Simulation summary

- ScSbS₃ (space group P2₁/m): an optimally tuned hybrid with spin-orbit coupling theoretical bandgap 1.5 eV
- BaCrF7 (space group P21/c): HSE06 theoretical bandgap 2.1 eV